Sn3HfS4Se4 (#156), neutral selenium vacancy defect (Vac_Se) (site 1 of 4), 36-atom supercell, referenced to the pure elements | PET-OMat-S+D3(BJ) (machine-learned potential) | formation energy 1.33 eV
Ta2Nb3V2N7 (P3m1), P substituting for N (site 1 of 7), 4.76% P | DFT-HSE06 | calculated energy separation between the highest filled and lowest empty states 0.000 eV
RuTa5 (110) (#123), 11.3 Å slab | HSEsol+SOC | calculated energy gap 0.00 eV
TlLiSe2 (110) (#122), 6.3 Å slab | DFT-HSE06 | surface energy per unit area 0.33 J/m²
MgZn5B2N6 (I4/mmm) | DFT-PBEsol | D(E) averaged from about 0.4 eV below to about 0.4 eV above E_F 0.051 states/eV per atom | formation energy referenced to the P4/mmm phases of Mg3BN3 and Zn3BN3 -16.66 meV/atom
Ir2SrB2 (#70), gallium atom occupying a boron lattice site (Ga_B), 1 of 12 replaced | PET-OMat-S (machine-learned potential) | substitution energy E_sub 0.76 eV
CaOCl, neutral chlorine vacancy defect (Vac_Cl) in a sheet, 24-atom supercell, referenced to the pure elements | DFT-r2SCAN | formation energy 2.67 eV
SrMgZn2Si2 (P-3m1) | DFT-r2SCAN | lattice constant a 4.199 Å | unit-cell parameter c 7.908 Å | mass density 4.109 g cm⁻³ | average nearest-neighbor distance 2.645 Å | shortest interatomic contact 2.437 Å
DySe (dysprosium monoselenide), film with its surfaces parallel to the (001) planes, slab thickness of about 12 Å | DFT-r2SCAN (remark: doubtful: the cells may be in different spin or electronic states, so their differences needn't come from the stated change) | net magnetic moment μ 2.27 Bohr magnetons per atom
15R-zinc(II) sulfide, tellurium atom occupying a sulfur lattice site (Te_S) (site 1 of 5), 1 of 15 replaced | DD-RSH-CAM | calculated largest spacing between adjacent energy levels near the Fermi level 3.605 eV | calculated energy separation between the highest filled and lowest empty states 3.605 eV [measured: undoped ZnS (sphalerite, F-43m): band gap = 3.6 eV]
ordered ZnS0.25Te0.75 (#8) | DFT-HSE06 | calculated largest spacing between adjacent energy levels near the Fermi level 1.784 eV | calculated energy separation between the highest filled and lowest empty states 1.784 eV
Ru2MoNb3, film with its surfaces parallel to the (010) planes, parent-cubic {110} orientation, with a thickness of about 13 Å | DFT-HSE06 | calculated energy gap 0.00 eV
Ag6Al (C2/m), (001) surface, 6.3 Å film | DFT-PBEsol | surface energy per unit area 1.21 J/m²
Ba2Pd3AgSb4 (P-4m2), neutral Ba interstitial, 30-atom cell, from the pure elements | DFT-r2SCAN | formation energy 3.21 eV
Hf3SSe2Te3 (R3), sheet, 1 layer | HSE06+D3(BJ) (remark: doubtful: it includes the strain energy of another functional's geometry) | formation energy from the elements -1.12 eV/atom
Sc3SiSe, (100) film, about 15 Å thick (on the ordered crystal's own axes), with Fe for the outermost Sc | HISS | largest single-site spin moment (m_max) 2.632 μ_B
Cu2Sr3Ge3 (#63) | HSE12s | calculated energy gap 0.00 eV
Y2IrNi (P4/mmm), neutral Ir-on-Y antisite, 32-atom cell, from the pure elements | MACE-MPA-0 (machine-learned potential) | formation energy 2.41 eV
NbBiSr2O6 (#146), neutral oxygen vacancy defect (Vac_O) (4-fold site), 30-atom supercell | RS-DDH | calculated energy separation between the highest filled and lowest empty states 2.042 eV
Bi2YLa (#166) | DFT-r2SCAN | D(E) averaged from about 0.2 eV below to about 0.2 eV above E_F 0.105 states/eV per atom
In4SSe2Te3 (#8), antimony atom occupying a tellurium lattice site (Sb_Te) (site 1 of 3), 1 of 9 replaced | HSE06+D3(BJ) | substitution energy E_sub 1.28 eV
AuSb (#225), neutral antimony vacancy defect (Vac_Sb), supercell of 32 atoms, under antimony-rich conditions | DFT-PBEsol | formation energy 1.43 eV
Au3Ca4Sb (#139), neutral antimony vacancy defect (Vac_Sb), 32-atom supercell | DFT-HSE06 | D(E) averaged from about 0.4 eV below to about 0.4 eV above E_F 0.411 states/eV per atom
Sr3Pd2As3 (P21/m), neutral As-on-Pd antisite, 32-atom cell, from the pure elements | DFT-PBEsol | formation energy 1.03 eV
PdNb3S6 (#148) | r²SCAN+D3(BJ) | D(E) averaged from about 0.2 eV below to about 0.2 eV above E_F 0.689 states/eV per atom
ZrLa3Sb5 (#193), neutral antimony vacancy defect (Vac_Sb) (8-fold site), 36-atom supercell, referenced to the pure elements | DFT-PBEsol | formation energy 1.70 eV
CuBa2O3 (#71), tantalum atom occupying a copper lattice site (Ta_Cu), 1 of 5 replaced | DFT-r2SCAN | lattice constant a 3.820 Å | b-axis length 4.235 Å | unit-cell parameter c 13.06 Å | average of the 4 shortest interatomic distances from the doping site 1.949 Å | relative change in volume per atom 3.484 %
Sn3In4O12 (#1) | DFT-PBEsol | average volume per atom 12.2 Å^3/atom
Mo2CaO6 (#12) | DFT-HSE06 | calculated energy gap 2.05 eV
Ag3Au12Pd (#123), neutral interstitial hydrogen (H_i), 32-atom supercell, referenced to the pure elements | DFT-r2SCAN | formation energy 0.66 eV
GdV2O4 (I41/amd), La substituting for Gd, 1 in 4 | DFT-r2SCAN (remark: not the ground state) | D(E) averaged from about 0.4 eV below to about 0.4 eV above E_F 0.291 states/eV per atom | spin polarization ratio near the Fermi energy 99.40 % | total spin magnetic moment of the cell 41 μ_B | largest single-site spin moment (m_max) 6.774 μ_B
Ca2Sr5 (001) (#15), 10.6 Å slab | DFT-PBEsol | average nearest-neighbor distance 3.977 Å | slab thickness between the outermost nuclei 9.772 Å | shortest interatomic contact 3.916 Å